Relaxed structures from a DFT study of Ge on P's site at the In core of the 30° Shockley partial in InP (F-43m)

They can include metastable forms and reference structures, such as a clean host or a free molecule. Learned potentials proposed many of the starting structures, and made any amorphous part.

The defect in the dipole's cell (GeIn288P287, charge +1), relaxed in r2SCAN:
576
Lattice="22.3452 -20.4671 0.9988 21.172 20.4671 -0.9253 0 0 16.707" pbc="T T T"
P 13.006 9.781 -0.401
P 27.511 9.782 -0.253
In 15.435 10.621 -0.276
In 29.907 10.643 -0.343
P 15.468 13.181 -0.257
In 17.97 3.834 -0.15
P 17.896 6.385 -0.225
P 25.142 6.374 -0.186
In 20.313 7.228 -0.187
In 27.542 7.23 -0.238
P 20.283 9.783 -0.21
In 22.695 10.63 -0.202
P 22.696 13.186 -0.171
In 17.887 14.045 -0.184
In 25.101 14.037 -0.202
P 22.809 2.966 -0.097
In 25.209 3.82 -0.113
P 17.957 16.604 -0.105
P 25.127 16.592 -0.124
In 20.381 17.472 -0.074
In 15.862 0.442 0.038
In 22.944 0.414 0.036
P 13.524 -0.479 0.14
In 20.702 -2.984 0.174
In 13.548 -3.033 0.292
In 27.98 -2.997 0.258
P 30.526 -7.237 0.399
P 32.976 -3.752 0.39
In 11.175 -6.563 0.481
In 32.947 -6.338 0.49
P 11.225 -4.049 0.492
P 8.736 -7.283 0.617
In 6.344 -3.006 0.733
In 35.427 -2.923 0.816
P 6.392 -0.443 0.866
In 4.058 0.469 0.98
P 42.941 -0.435 1.075
In 40.54 0.424 1.117
P 35.606 -0.382 1.238
P 4.408 3.003 1.236
In 6.86 3.832 1.3
P 6.921 6.388 1.419
In 35.926 3.905 1.507
P 9.974 -0.636 1.628
P 35.967 6.452 1.555
In 9.36 7.201 1.618
P 11.893 2.92 1.717
P 33.52 3.133 1.704
In 31.133 7.313 1.729
P 31.127 9.852 1.739
In 11.795 10.666 1.667
In 14.303 3.823 1.846
P 14.245 6.379 1.766
P 28.757 6.397 1.846
P 16.656 9.779 1.821
In 26.308 10.631 1.844
In 28.809 3.841 1.93
P 21.525 6.377 1.909
In 16.67 7.222 1.853
In 23.934 7.225 1.903
P 23.902 9.78 1.884
In 19.073 10.633 1.876
P 19.091 13.191 1.906
P 26.302 13.185 1.873
In 21.505 14.046 1.926
P 31.255 -0.454 2.036
P 19.186 2.974 1.96
P 26.42 2.97 1.982
In 21.597 3.822 1.982
P 21.564 16.604 2.01
In 23.975 17.47 1.989
P 24.159 -0.446 2.135
In 12.244 0.41 2.143
In 19.354 0.426 2.143
In 26.548 0.417 2.124
In 21.933 -16.619 2.234
P 16.952 -0.425 2.188
P 19.525 -17.483 2.275
P 22.004 -14.061 2.326
In 24.42 -13.212 2.336
In 21.992 -6.393 2.342
P 21.923 -3.839 2.268
In 17.103 -2.978 2.3
In 24.334 -2.997 2.282
In 33.508 0.658 2.322
In 17.202 -13.183 2.389
P 24.442 -10.653 2.37
P 17.2 -10.631 2.421
In 19.61 -9.79 2.372
In 26.863 -9.812 2.418
P 26.852 -7.252 2.389
P 19.58 -7.235 2.357
In 14.752 -6.397 2.445
P 14.709 -3.842 2.407
P 29.227 -3.847 2.371
In 31.644 -2.963 2.409
In 29.274 -6.407 2.466
In 9.959 -3.1 2.473
P 31.727 -10.69 2.564
In 12.373 -9.806 2.565
P 12.355 -7.259 2.607
P 34.164 -7.224 2.604
In 7.531 -6.435 2.714
In 36.6 -6.404 2.812
P 7.557 -3.884 2.771
In 7.822 0.43 2.797
P 36.661 -3.842 2.888
In 39.107 -3.008 2.994
P 2.972 -0.438 3.086
In 0.583 0.437 3.131
P 39.369 -0.457 3.204
In 36.982 0.379 3.289
P 8.135 2.929 3.373
P 37.1 2.963 3.55
In 10.592 3.723 3.744
P 10.584 6.307 3.728
In 34.773 7.286 3.658
In 32.382 3.991 3.825
P 32.347 6.519 3.806
In 13.001 7.209 3.835
P 13.006 9.782 3.773
In 29.92 10.668 3.84
In 27.55 7.244 3.936
P 27.521 9.798 3.926
In 15.432 10.628 3.895
P 15.459 13.192 3.91
P 15.527 2.969 3.972
P 30.041 2.971 3.992
In 17.954 3.815 4.031
P 17.89 6.37 3.953
P 25.15 6.381 3.992
In 20.306 7.224 3.99
P 20.285 9.782 3.967
In 22.698 10.636 3.974
P 22.712 13.195 4.006
In 17.883 14.038 3.997
In 25.121 14.055 3.974
P 22.817 2.971 4.081
In 25.216 3.827 4.063
P 17.948 16.597 4.086
P 25.186 16.616 4.052
In 20.369 17.463 4.109
P 27.743 -0.453 4.232
P 20.586 -0.436 4.223
In 15.662 0.425 4.238
In 22.978 0.421 4.22
In 30.13 0.394 4.171
P 23.131 -17.473 4.318
In 25.552 -16.612 4.33
In 18.321 -16.622 4.373
P 25.628 -14.055 4.428
In 20.8 -13.205 4.42
P 23.206 -7.242 4.437
In 18.378 -6.39 4.449
P 18.318 -3.837 4.382
P 25.562 -3.848 4.387
In 20.719 -2.988 4.353
In 27.979 -3 4.433
P 13.222 -0.434 4.368
P 18.39 -14.06 4.462
In 28.054 -13.211 4.499
P 20.812 -10.646 4.458
P 28.09 -10.648 4.517
In 16.003 -9.79 4.521
In 23.227 -9.8 4.455
P 15.974 -7.241 4.516
In 25.626 -6.405 4.466
P 32.989 -3.733 4.55
In 13.474 -2.983 4.474
P 13.601 -10.643 4.619
In 30.519 -9.803 4.632
P 30.533 -7.228 4.572
In 11.11 -6.35 4.668
In 32.952 -6.322 4.662
P 11.055 -3.761 4.685
P 8.729 -7.249 4.798
In 6.43 -2.999 4.901
In 35.464 -2.981 4.986
P 6.735 -0.439 4.99
In 4.29 0.428 5.124
In 33.604 0.658 5.131
P 42.897 -0.445 5.267
In 40.516 0.431 5.324
P 35.85 -0.475 5.418
P 4.445 2.983 5.402
In 6.883 3.816 5.458
P 6.932 6.378 5.582
In 35.966 3.915 5.65
P 35.982 6.458 5.728
In 9.364 7.202 5.786
In 11.795 10.666 5.84
P 11.841 2.885 5.924
P 33.583 3.105 5.879
P 14.23 6.356 5.946
In 31.139 7.301 5.909
P 31.128 9.842 5.917
In 14.273 3.792 6.034
P 28.759 6.392 6.017
In 16.657 7.211 6.026
P 16.651 9.77 5.99
In 26.304 10.629 6.019
P 19.19 2.975 6.134
In 28.821 3.835 6.057
P 21.524 6.378 6.085
In 23.932 7.227 6.076
P 23.899 9.781 6.061
In 19.069 10.627 6.052
P 19.092 13.187 6.082
P 26.295 13.181 6.056
In 21.506 14.045 6.099
In 23.98 17.479 6.15
P 31.501 -0.375 6.248
P 26.429 2.97 6.156
In 21.597 3.825 6.155
P 21.57 16.604 6.182
P 16.969 -0.435 6.286
P 24.174 -0.441 6.329
In 19.362 0.426 6.279
In 26.568 0.418 6.313
P 19.521 -17.477 6.449
In 21.931 -16.611 6.412
P 22.003 -14.054 6.503
In 24.418 -13.198 6.513
P 24.447 -10.64 6.546
P 19.583 -7.231 6.541
In 21.995 -6.391 6.522
P 14.709 -3.852 6.533
P 21.929 -3.835 6.455
P 29.263 -3.82 6.539
In 17.101 -2.986 6.456
In 24.34 -2.994 6.462
In 17.216 -13.177 6.562
P 17.205 -10.626 6.605
In 19.615 -9.785 6.552
In 26.869 -9.799 6.597
P 26.866 -7.237 6.565
In 14.757 -6.405 6.602
In 29.291 -6.386 6.639
In 31.683 -2.916 6.576
In 12.102 0.403 6.563
P 31.728 -10.69 6.737
In 12.371 -9.81 6.695
P 12.357 -7.265 6.694
P 34.162 -7.224 6.777
In 7.522 -6.446 6.906
In 9.924 -3.098 6.914
In 36.603 -6.424 6.998
P 7.524 -3.9 6.995
P 36.664 -3.864 7.081
In 39.101 -3.002 7.183
P 3.006 -0.427 7.179
In 7.678 0.446 7.225
In 0.613 0.439 7.261
P 39.36 -0.449 7.421
In 36.997 0.47 7.472
P 8.089 2.964 7.575
P 9.93 -0.626 7.74
P 37.124 3.017 7.723
In 34.768 7.31 7.82
In 10.559 3.741 7.94
P 10.574 6.318 7.907
P 13.005 9.781 7.947
In 32.374 3.925 7.955
P 32.364 6.468 7.975
In 12.996 7.209 8.011
In 29.905 10.645 8.016
P 15.554 2.975 8.145
P 17.893 6.387 8.128
In 27.541 7.231 8.105
P 20.281 9.784 8.146
P 27.51 9.782 8.1
In 15.436 10.616 8.072
P 15.469 13.175 8.087
P 30.021 3.002 8.165
In 17.966 3.836 8.203
In 25.209 3.824 8.23
P 25.14 6.377 8.167
In 20.309 7.23 8.166
In 22.693 10.632 8.152
P 22.695 13.188 8.186
In 17.888 14.041 8.173
In 25.1 14.039 8.153
P 25.126 16.593 8.233
In 30.216 0.457 8.292
P 22.809 2.969 8.255
P 17.957 16.602 8.266
In 20.384 17.469 8.287
P 20.542 -0.43 8.402
P 27.831 -0.438 8.397
In 15.858 0.443 8.391
In 22.946 0.417 8.393
P 23.141 -17.472 8.486
In 25.564 -16.614 8.49
In 20.704 -2.982 8.528
P 13.521 -0.479 8.493
In 18.358 -16.605 8.558
P 25.632 -14.056 8.594
P 18.401 -14.047 8.64
In 20.81 -13.196 8.601
P 20.822 -10.639 8.635
In 23.236 -9.793 8.634
P 23.218 -7.236 8.613
In 18.365 -6.383 8.626
In 25.636 -6.395 8.641
P 18.297 -3.827 8.56
P 25.583 -3.835 8.562
In 13.547 -3.033 8.646
In 28.004 -2.993 8.6
In 28.061 -13.224 8.666
P 28.091 -10.658 8.691
In 15.989 -9.782 8.696
P 15.956 -7.228 8.696
P 30.527 -7.234 8.749
P 32.972 -3.754 8.728
P 13.574 -10.608 8.792
In 30.517 -9.811 8.808
In 11.173 -6.562 8.835
In 32.949 -6.345 8.842
P 11.224 -4.048 8.846
P 8.735 -7.282 8.973
In 6.343 -3.004 9.089
In 35.431 -3.014 9.159
P 6.391 -0.441 9.222
In 4.057 0.469 9.341
P 42.969 -0.44 9.438
P 35.754 -0.456 9.501
In 40.582 0.432 9.502
P 4.405 3.003 9.592
In 6.858 3.83 9.654
In 35.996 3.945 9.828
P 6.919 6.385 9.773
P 35.976 6.478 9.891
P 9.973 -0.636 9.983
In 33.605 0.657 10.036
In 9.358 7.196 9.971
In 11.792 10.653 10.018
P 11.892 2.92 10.071
P 33.579 3.15 10.074
P 14.243 6.38 10.119
In 31.144 7.293 10.066
P 31.131 9.835 10.088
In 14.301 3.824 10.2
In 28.799 3.851 10.24
P 28.758 6.402 10.191
In 16.668 7.225 10.207
P 16.652 9.782 10.175
P 23.9 9.782 10.238
In 19.07 10.634 10.233
In 26.306 10.632 10.195
P 26.302 13.186 10.226
P 19.182 2.975 10.312
P 26.419 2.971 10.324
In 21.592 3.825 10.331
P 21.521 6.379 10.262
In 23.93 7.228 10.253
P 19.087 13.192 10.265
In 21.502 14.046 10.284
In 23.972 17.47 10.347
P 21.561 16.604 10.372
P 16.947 -0.426 10.541
P 24.186 -0.44 10.48
P 31.404 -0.436 10.469
In 12.243 0.41 10.496
In 19.347 0.428 10.493
In 26.582 0.42 10.455
P 19.54 -17.473 10.633
In 21.949 -16.612 10.59
P 21.933 -3.833 10.62
In 24.346 -2.992 10.632
P 22.01 -14.054 10.681
In 17.219 -13.171 10.738
In 24.426 -13.206 10.689
P 24.447 -10.646 10.723
In 19.616 -9.783 10.724
P 19.586 -7.229 10.709
P 26.86 -7.242 10.742
In 21.998 -6.388 10.694
P 29.249 -3.83 10.722
In 17.102 -2.978 10.653
P 17.205 -10.622 10.772
In 26.868 -9.805 10.771
In 14.751 -6.399 10.798
In 29.284 -6.4 10.819
P 14.708 -3.844 10.76
In 9.96 -3.1 10.828
In 31.686 -3.002 10.787
P 31.723 -10.696 10.917
In 12.374 -9.81 10.916
P 12.355 -7.263 10.96
P 34.157 -7.239 10.957
In 7.529 -6.433 11.068
P 7.557 -3.882 11.126
In 36.599 -6.434 11.163
P 36.645 -3.882 11.247
In 7.822 0.43 11.153
In 39.077 -3.001 11.351
P 2.97 -0.438 11.448
P 39.332 -0.441 11.542
In 0.582 0.436 11.505
In 36.974 0.494 11.633
P 8.134 2.928 11.727
P 37.129 3.048 11.894
In 34.781 7.278 12.012
In 10.592 3.722 12.098
P 10.583 6.304 12.083
P 32.356 6.491 12.147
P 13.004 9.779 12.128
In 32.329 3.965 12.174
In 13 7.206 12.19
In 29.921 10.665 12.185
P 15.526 2.97 12.325
P 29.992 3.004 12.34
P 17.888 6.372 12.307
P 25.147 6.383 12.34
In 20.304 7.224 12.345
In 27.545 7.247 12.282
P 20.284 9.782 12.322
P 27.521 9.799 12.275
In 15.43 10.629 12.254
In 22.696 10.635 12.329
P 15.452 13.191 12.274
In 25.12 14.054 12.329
P 22.812 2.971 12.426
In 17.952 3.816 12.385
In 25.208 3.83 12.405
P 22.712 13.194 12.361
In 17.872 14.048 12.351
P 17.929 16.609 12.442
P 25.187 16.615 12.407
In 30.129 0.462 12.524
In 20.353 17.467 12.464
P 27.769 -0.452 12.569
P 20.583 -0.437 12.567
In 15.661 0.426 12.592
In 22.973 0.42 12.554
P 23.129 -17.474 12.679
In 18.362 -16.587 12.733
In 25.55 -16.615 12.688
P 18.318 -3.838 12.734
P 25.572 -3.841 12.74
In 20.72 -2.989 12.703
P 13.222 -0.434 12.722
P 25.624 -14.059 12.783
P 18.402 -14.032 12.818
In 20.812 -13.19 12.776
P 20.818 -10.633 12.812
In 23.234 -9.792 12.809
P 23.211 -7.235 12.79
In 18.377 -6.391 12.801
In 25.631 -6.4 12.82
In 13.475 -2.984 12.827
In 27.993 -3.004 12.788
In 28.049 -13.219 12.853
P 28.08 -10.658 12.871
In 16.002 -9.793 12.874
P 30.509 -7.253 12.929
P 15.973 -7.243 12.869
P 32.948 -3.809 12.925
P 13.599 -10.65 12.97
In 30.507 -9.823 12.986
In 11.112 -6.354 13.021
In 32.93 -6.381 13.025
P 11.056 -3.764 13.038
P 8.731 -7.252 13.147
In 6.431 -2.998 13.256
In 35.4 -3.022 13.327
P 6.736 -0.439 13.346
In 4.29 0.427 13.482
P 42.856 -0.438 13.624
Ge 35.684 -0.466 13.653
In 40.46 0.427 13.692
P 4.444 2.981 13.758
In 6.883 3.814 13.813
P 6.931 6.375 13.936
In 35.971 3.912 14.028
In 33.496 0.69 14.147
P 35.973 6.458 14.091
In 9.363 7.197 14.141
In 11.794 10.657 14.199
P 11.842 2.886 14.278
P 33.531 3.19 14.263
P 14.23 6.356 14.301
In 31.138 7.299 14.252
P 16.649 9.773 14.348
P 31.128 9.84 14.26
In 14.274 3.793 14.389
In 28.782 3.857 14.432
P 21.526 6.376 14.437
P 28.752 6.406 14.366
In 16.657 7.213 14.382
In 23.934 7.224 14.43
P 23.9 9.778 14.414
In 19.068 10.629 14.406
In 26.305 10.626 14.372
P 19.089 13.189 14.432
P 26.296 13.178 14.409
P 19.191 2.974 14.486
P 26.405 2.969 14.5
In 21.599 3.823 14.507
In 21.504 14.046 14.452
P 21.567 16.605 14.53
In 23.978 17.479 14.502
P 16.97 -0.436 14.638
P 31.318 -0.422 14.649
In 19.364 0.425 14.629
In 26.539 0.417 14.64
P 24.153 -0.447 14.663
P 19.511 -17.479 14.815
In 21.923 -16.615 14.773
P 21.925 -3.838 14.806
In 17.101 -2.987 14.809
In 24.336 -2.998 14.813
P 21.999 -14.056 14.859
In 17.21 -13.177 14.923
In 24.414 -13.201 14.869
P 24.442 -10.644 14.901
In 19.612 -9.786 14.907
P 19.58 -7.232 14.895
P 26.856 -7.244 14.921
In 21.993 -6.393 14.875
P 14.709 -3.854 14.886
P 29.242 -3.832 14.906
In 12.104 0.403 14.917
P 17.201 -10.626 14.96
In 26.864 -9.805 14.952
P 12.358 -7.271 15.048
In 14.757 -6.407 14.956
In 29.28 -6.4 15.001
In 31.672 -2.973 14.959
P 31.726 -10.696 15.092
In 12.374 -9.816 15.051
P 34.16 -7.238 15.14
In 7.524 -6.448 15.257
P 7.527 -3.903 15.347
In 9.925 -3.099 15.267
In 36.595 -6.413 15.365
P 36.632 -3.86 15.446
In 39.064 -2.991 15.536
P 2.995 -0.426 15.531
In 0.596 0.435 15.61
In 7.681 0.447 15.578
P 39.248 -0.43 15.773
In 36.837 0.474 15.85
P 8.091 2.964 15.929
P 9.933 -0.627 16.092
P 37.097 3.021 16.11
In 34.764 7.301 16.195
In 10.561 3.741 16.295
P 10.575 6.319 16.262
P 32.343 6.504 16.335
In 32.318 3.97 16.374
In 12.997 7.21 16.368
P 15.557 2.974 16.499
P 29.976 3.011 16.519
P 27.721 -0.451 16.742
In 30.077 0.466 16.688
P 23.137 -17.476 16.842
In 25.56 -16.616 16.844
P 20.54 -0.433 16.753
In 18.329 -16.608 16.918
P 25.63 -14.059 16.948
P 18.295 -3.829 16.913
P 25.564 -3.847 16.917
P 18.392 -14.05 16.998
In 20.801 -13.201 16.956
In 28.059 -13.226 17.019
P 28.089 -10.66 17.046
P 20.815 -10.644 16.99
In 23.229 -9.8 16.988
P 23.209 -7.243 16.968
In 18.363 -6.385 16.981
In 25.625 -6.404 16.998
In 15.986 -9.783 17.054
P 15.954 -7.23 17.051
P 13.573 -10.614 17.15
In 30.516 -9.812 17.161
